DFT results

Ag<sub>3</sub>AuO<sub>2</sub> (R-3m)
functional: DFT (r2SCAN)
calculated minimum direct energy gap: 0.71 eV
calculated fundamental gap including spin–orbit effects: 0.73 eV